{"formula": "the intermediate in the aqueous cleavage of the Si-C bond of SiF3-C2H5 (a cluster model of a low-k film, as made or after a plasma) by acid hydrolysis with H3O⁺", "case": "3 further explicit waters, etchant at 1 mol/L, associative path; at this point: adduct", "xc": "B3LYP-D4/C-PCM", "Si–C distance to the leaving group [angstrom]": 1.860, "new Si–O bond length [angstrom]": 2.016, "bond angle between the newly attached and departing groups [degrees]": 89}
{"formula": "wurtzite AlN", "sg": "P6_3mc", "case": "Ni in an interstitial position, q = +2, 2 unpaired spins", "xc": "HSE06 (partly with r²SCAN force constants) + T-matrix", "remark": "not checked against measurements; the defect's scattering is probably a little low; a charged defect's resonance can depend on the cell's size; leaves out scattering by the defect's spin or reorientation", "lowest phonon scattering resonance frequency (sharp or broad) from phase-shift analysis [THz]": 5.7}
{"formula": "free-standing (011) slab of polar orthorhombic (Pca21) Hf0.5Zr0.5O2 with 8 cation layers", "case": "pristine surfaces, applied biaxial strain +1.5%, c-axis polarization, Hf and Zr occupying alternate cation planes", "xc": "HSE06 on r²SCAN+rVV10 geometries", "remark": "not checked against measurements; it may have no barrier to the lower form; only metastable; the k-mesh can miss a band edge", "depth of the bulk conduction band minimum below the vacuum level of the positive polar face [eV]": 0.57, "electron affinity from the bulk CBM at the negative polar surface [eV]": 2.36}
{"formula": "an O vacancy near the interface of orthorhombic Hf0.5Zr0.5O2(100) on amorphous Al2O3", "case": "0.1 Å into the amorphous Al2O3 from interface 2, at a site bonded to 2 Al + 1 Hf + 1 Zr", "xc": "HISS", "remark": "one site in one model; the glass itself may hold the carrier; a broken-symmetry spin state; the same calculation in HSE06 missed its lab check", "CTL (-1/-2) relative to the o-Hf0.5Zr0.5O2 VBM [eV]": 6.13}
{"formula": "O interstitial near the interface of SiO2 and Si0.75Ge0.25(001) strained to Si", "case": "3.7 Å into the amorphous SiO2 from interface 2, bonded to 1 O + 1 Si at charge 0, bonded to 2 Si at charge -2, Fermi level at the VBM of Si0.75Ge0.25, against O2 molecules", "xc": "r2SCAN", "remark": "one site in one model; its depth differs with its charge; not checked against measurements", "formation energy for a defect charge of -1 [eV]": 0.89}
{"formula": "Ru(0001)-(1×1)-H with H in all fcc hollows", "case": "C atom (bonded to 2 H, N and C) of intact adsorbed (3-aminopropyl)triethoxysilane, 0.63 nm⁻² coverage", "xc": "r²SCAN ΔSCF on r²SCAN+rVV10 geometries", "remark": "its lab check passed, but had no case like this; at best metastable, as a reacted form is lower", "C 1s binding energy (referenced to the Fermi level, calibrated to one measured line) [eV]": 285.54}
{"formula": "elementary step Al(CH3)2Cl* → Al(CH3)Cl* + CH3* on NiAl(110) (Al/Ni termination) precovered with 3.2 PF3 per nm²", "case": "slab cell with a surface area of 0.94 nm²", "xc": "RPBE//rev-vdW-DF2", "remark": "it may split as it lands; the reactant is unbound in this method, so this means little", "barrier height from the adsorbed reactant to the transition state [eV]": 0.51}
{"formula": "complex of hydrogen with silicon-site nitrogen close to where Si3N4 meets (001)-oriented Si", "case": "z = 4.3 Å into Si, with z = 0 at interface 1", "xc": "HISS", "remark": "one site in one model; the passivant doesn't stay bonded at the defect; the same calculation in HSE06 missed its lab check", "+2/0 CTL with respect to the VBM of Si [eV]": 0.40}
{"formula": "gaseous ZnF", "case": "name: zinc monofluoride", "xc": "binary-encounter-Bethe (BEB) theory on G0W0 levels//ωB97X-D3(BJ)", "remark": "not checked against measurements", "total EI cross section (70 eV) [Å²]": 4.39, "total EI cross section (100 eV) [Å²]": 4.58, "total EI cross section (200 eV) [Å²]": 4.26, "total EI cross section (500 eV) [Å²]": 3.00, "total EI cross section (1000 eV) [Å²]": 2.00}
{"formula": "amorphous phase of In-Ga-Zn-O with 3:2:1 cation stoichiometry", "case": "O atom (bonded to 3 In; 3.42 Å from the defect) at interstitial H (charge -1; as a hydroxyl; nearest metals Ga at 2.4 Å, In at 2.7 Å, Ga at 2.8 Å, Ga at 3.0 Å and Ga at 3.0 Å)", "xc": "LAK on r²SCAN geometries", "remark": "such values missed their lab check; a learned potential made the glass; metals trap two of the electrons, and in HSE06 such forms are almost never as stable as charge +1", "C_Q(¹⁷O) [MHz]": 5.54}
{"formula": "transition state for the insertion reaction CrO2Cl2 + SiF2 → CrO2(SiClF2)Cl in the gas phase", "case": "on the S = 0 spin surface", "xc": "ωB97X-D3(BJ)", "distance between the Cr and Cl atoms of the bond being broken [angstrom]": 2.17, "order of the breaking chromium-chlorine bond from Mayer analysis": 0.91, "interatomic distance R(Cr-Si) of the incipient bond [angstrom]": 3.02, "Cr–Si Mayer bond order (forming bond)": 0.28, "interatomic distance R(Si-Cl) of the incipient bond [angstrom]": 2.78, "Si–Cl Mayer bond order (forming bond)": 0.21}
{"formula": "hydroxylated m-HfO2(-111) surface (OH coverage: 2.3 nm⁻² terminal, 2.3 nm⁻² bridging)", "case": "band of the rock of CH3 bonded to Al and Hf (mixed with the rock of CH3 bonded to Al; 2 modes per cell) at the reacting site after the step O-H* + AlMe3 → O-AlMe2* + CH4, 1.3 nm² per periodic cell", "xc": "rev-vdW-DF2", "remark": "such values missed their lab check in r2SCAN+rVV10; the product may have lower forms", "harmonic band position averaged over modes with intensities as weights [cm⁻¹]": 576}
{"formula": "amorphous oxide of In and Ga in the atomic ratio 2:1", "case": "In atom (bonded to 5 O; 2.64 Å from the defect) at interstitial H (charge +1; as a hydroxyl; nearest metals In at 2.5 Å, In at 2.6 Å, In at 2.7 Å, In at 2.7 Å and Ga at 3.2 Å)", "xc": "r2SCAN", "remark": "not checked against measurements; a learned potential made the glass; without the cell's charged background, about 0.2 eV higher per unit of positive charge; with the core hole its sign may differ", "initial-state In 1s core-level shift (CLS) from the mean In binding energy in the defect-free film [eV]": 0.08, "initial-state ΔBE(In 1s) vs. the same atom without the defect [eV]": 0.06}
{"formula": "Ti(CH3)Cl3* + SiH3* → Ti(CH3)Cl2* + SiH3Cl* on Si/Ti-terminated C54-phase TiSi2(131), indexed in the a < b < c setting", "xc": "optB88-vdW//rev-vdW-DF2", "remark": "this method puts whole depositions too far uphill", "ΔE_rxn (species adsorbed separately) [eV]": 0.16}
{"formula": "Ta–O bond-breaking reaction of the Ta2O5 model cluster TaO(OH)2-OTaO(OH)2 with HO2⁻ (O–O bond retained) in water", "case": "3 additional explicit H₂O, etchant at 1 mol L⁻¹, path starting with binding of the new group at the metal center", "xc": "LC-ωPBE-D3(BJ)/SMD//B3LYP-D4", "remark": "this method missed its lab check; in ωB97M-V/SMD it lies below a neighboring minimum, so is no barrier from that side; includes the metal's uptake of water; the metal may hold too few waters; forms with a further bridge, which can be much lower, were left out", "Gibbs energy ΔG of transition state 3 (hydrogen transfer step) with respect to infinitely separated reactants at 25 °C [kJ/mol]": -158.3}
{"formula": "amorphous Si2N2O", "case": "reaction Si-N + CH3OH → Si-OCH3 + H-N of one molecule with one Si-N bond, mean over 3 typical bonds", "xc": "r²SCAN+rVV10", "remark": "this method missed its lab check on reaction energies; a learned potential made the glass; at some sites the attacked bond doesn't fully break", "ΔE_rxn (vs. free molecule + empty glass, negative = favourable) [eV]": 2.11}
{"formula": "ZrN", "sg": "Fm-3m", "case": "Ar trapped at a vacancy of N, Ar next to 6 Zr and 12 N, including the vacancy's formation, Ar taken from Ar gas, removed N referred to the pure element", "xc": "PBEsol on rescaled r²SCAN geometries", "remark": "not checked against measurements", "energy of solution ΔE_sol (ZPE not included) [eV]": 11.07, "solution energy including r2SCAN zero-point energy [eV]": 11.11}
{"formula": "amorphous oxide of In and Zn in the atomic ratio 5:1", "case": "In atom (bonded to 5 O; 3.75 Å from the defect) at interstitial H (charge -1; as a hydroxyl; nearest metals In at 2.5 Å, In at 2.6 Å, In at 2.6 Å, In at 2.8 Å and In at 2.9 Å)", "xc": "LAK on r²SCAN geometries", "remark": "such values missed their lab check, which had only other elements; a learned potential made the glass; it may ionize in a larger cell; metals trap two of the electrons, and in HSE06 such forms are almost never as stable as charge +1", "¹¹⁵In quadrupolar coupling constant C_Q [MHz]": -231}
{"formula": "bare Pt(111)", "case": "ordered monolayer of the carboxylic acid C7HF5O2 (R-COOH → RCOO* + ½ H2, R = pentafluorophenyl), 3 molecules per nm², 1 per cell", "xc": "optB88-vdW on rev-vdW-DF2 geometries", "remark": "not checked against measurements", "grafting energy per molecule from the vapour onto the ungrafted surface (favourable when negative) [eV]": -0.74}
{"formula": "a shorted capacitor of wurtzite Al0.67Sc0.33N (0001) between Ti-ended TiN(111) electrodes", "case": "8 cation planes thick, ordered alloy with zigzag chains of the rarer cation, rock-salt TiN strained to fit the film, single domain, with Ga in place of all the outermost cations at its top interface", "xc": "RPBE on r²SCAN+rVV10 geometries", "remark": "not checked against measurements; the electrode is strained by up to 5.6%; an interface reacted; carriers spilled into the film in r2SCAN+rVV10, so barriers and fields reflect a pinned band edge, not the interface", "difference in electron barrier height averaged over both contacts (upward minus downward polarisation) [eV]": -0.03}
{"formula": "Sn monomer at an A step (square microfacet) on Zn(0001)", "xc": "RPBE", "remark": "the same calculation in r2SCAN+rVV10 missed its lab check on metal adatoms", "adatom adsorption energy at the lower step edge, referenced to the isolated atom (negative if bound) [eV]": -2.907}
{"formula": "protonolysis reaction GeH4(g) + H2O2(g) → GeH3OOH(g) + H2(g)", "xc": "ωB97M-V//ωB97X-D3(BJ)", "Eckart tunneling correction factor for the highest transition state at 100 °C": 4.2, "Eckart tunneling correction factor for the highest transition state at 200 °C": 2.2, "Eckart tunneling correction factor for the highest transition state at 300 °C": 1.7, "Eckart tunneling correction factor for the highest transition state at 400 °C": 1.4}
{"formula": "zinc-blende GaAs", "sg": "F-43m", "case": "B on Ga's site next to Ga on As's site, charge -1, spin 1/2, about Cs symmetry, nucleus: B with 1 Ga at 2.12 Å and 3 As at 2.15 Å, part of the defect, 2.12 Å from the atom with the most spin", "xc": "HSE06", "¹¹B nuclear quadrupole coupling eQV_zz/h [MHz]": -1.29, "η": 0.05, "site spin magnetisation (Voronoi-cell integration) [electrons]": -0.003, "spin-up minus spin-down s occupation in the atom's PAW sphere [electrons]": -0.002, "integrated p spin density inside the atomic PAW sphere [electrons]": -0.005}
{"formula": "the intermediate in the aqueous cleavage of the Si-O bond of Si(OH)3-OAl(OH)2(H2O) (a cluster model of a silicate of Al) by H3PO4", "case": "3 further explicit waters, etchant at 1 mol/L, associative path; at this point: adduct", "xc": "B3LYP-D4/C-PCM", "Si–O distance to the leaving group [angstrom]": 1.743}
{"formula": "aqueous cleavage of the Si-O bond of SiF3-OAl(OH)3⁻ (a cluster model of a silicate of Al) by water", "case": "neat H₂O, associative path, 3 added explicit H₂O", "xc": "LC-ωPBE-D3(BJ)/SMD//B3LYP-D4", "remark": "this method missed its lab check; includes the metal's uptake of water; the metal may hold too few waters; forms with a further bridge, which can be much lower, were left out", "relative Gibbs energy of the pre-reactive complex (25 °C, separated reactants as zero) [kJ/mol]": 7.2, "ΔG‡(TS1) vs. separated reactants (Si–O formation, 25 °C) [kJ/mol]": 24.4, "ΔG(INT1, adduct) at 25 °C relative to separated reactants [kJ/mol]": 13.2, "ΔG‡(TS2, H transfer) measured from the separated reactants at 25 °C [kJ/mol]": 26.8, "relative Gibbs energy of the adduct INT2 (25 °C, separated reactants as zero) [kJ/mol]": 6.4, "Gibbs energy ΔG of transition state 3 (hydrogen transfer step) with respect to infinitely separated reactants at 25 °C [kJ/mol]": 14.0}
{"formula": "gaseous Zn(OSiMe3)", "case": "name: (trimethylsiloxo)zinc", "xc": "binary-encounter-Bethe (BEB) theory on G0W0 levels//ωB97X-D3(BJ)", "remark": "not checked against measurements", "total EI cross section (70 eV) [Å²]": 17.9, "total EI cross section (100 eV) [Å²]": 17.5, "total EI cross section (200 eV) [Å²]": 14.2, "total EI cross section (500 eV) [Å²]": 8.69, "total EI cross section (1000 eV) [Å²]": 5.41}
{"formula": "tetragonal ordered Ga0.5Al0.5Sb", "sg": "P-4m2", "case": "C-on-Al substitution, alloy with an ordered atomic arrangement", "xc": "HSE06", "remark": "spin-orbit coupling matters here, and is left out; a charge may not be stable; this method missed its lab check", "ε(0/1-) − Ev [eV]": 1.02, "Ec − ε(0/1-) [eV]": 0.08}
{"formula": "third transition state in the aqueous cleavage of the Si-N bond of Si(OSiH3)(NH2)2-NHSiH3 (a cluster model of silicon oxynitride) by two HF", "case": "3 further explicit waters, etchant at 1 mol/L, its parts already together, associative path; at this point: Si-O forms", "xc": "B3LYP-D4/C-PCM", "Si–N distance to the leaving group [angstrom]": 1.711, "magnitude of the imaginary wavenumber [cm⁻¹]": 56, "silicon–oxygen separation along the forming bond [angstrom]": 3.150, "entering group–reaction centre–leaving group angle [degrees]": 170}
{"formula": "amorphous phase of In-Ga-Zn-O with 2:3:1 cation stoichiometry", "case": "O atom (bonded to 2 In, 1 Ga and 1 Zn; 2.52 Å from the defect) at interstitial H (charge -1; as H on metal; nearest metals Ga at 1.9 Å, Ga at 2.0 Å, In at 2.0 Å, Zn at 2.6 Å and In at 3.3 Å)", "xc": "r2SCAN", "remark": "not checked against measurements; a learned potential made the glass; usually not the lowest form at this charge; without the cell's charged background, about 0.2 eV higher per unit of positive charge; with the core hole its sign may differ", "initial-state O 1s core-level shift (CLS) from the mean O binding energy in the defect-free film [eV]": 0.54, "initial-state ΔBE(O 1s) vs. the same atom without the defect [eV]": -0.02}
{"formula": "bixbyite In2O3", "sg": "Ia-3", "case": "Hf on In's site next to interstitial F, charge +1, spin 1/2, on the In site with 6 O at a mean 2.19 Å, about C1 symmetry, nucleus: O with 4 In at 2.13 to 2.23 Å, 2.62 Å from the atom with the most spin", "xc": "PBEsol on HSE06 geometries", "remark": "a lower, rearranged state exists", "isotropic hyperfine parameter a for ¹⁷O [MHz]": -7.99, "anisotropic part b of the ¹⁷O hyperfine interaction (A∥ = a_iso + 2b) [MHz]": -20.6, "¹⁷O NQCC [MHz]": -0.62, "site spin magnetisation (Voronoi-cell integration) [electrons]": 0.128}
{"formula": "gaseous SiMe(NHMe)", "case": "name: methyl(methylamido)silicon", "xc": "binary-encounter-Bethe (BEB) theory on G0W0 levels//ωB97X-D3(BJ)", "remark": "not checked against measurements", "total EI cross section (10 eV) [Å²]": 0.467, "total EI cross section (12 eV) [Å²]": 1.25, "total EI cross section (15 eV) [Å²]": 2.67, "total EI cross section (20 eV) [Å²]": 5.59, "total EI cross section (30 eV) [Å²]": 9.51, "total EI cross section (50 eV) [Å²]": 12.4}
{"formula": "the reaction SiCl2I2* → SiClI2* + Cl* on Si-terminated Mo5Si3(110)", "xc": "harmonic transition-state theory on rev-vdW-DF2", "remark": "this method missed its lab check on barriers; DFT didn't follow the whole path", "log10 of the forward rate constant in s⁻¹ at 200 °C": 12.4, "log10 of the forward rate constant in s⁻¹ at 300 °C": 12.4, "log10 of the forward rate constant in s⁻¹ at 400 °C": 12.4, "lg(k_rev/s⁻¹) at 300 °C, site-normalised, unit coverages": -3.0, "common logarithm of the reaction probability per molecule striking the surface from the gas at 300 °C": 0.0}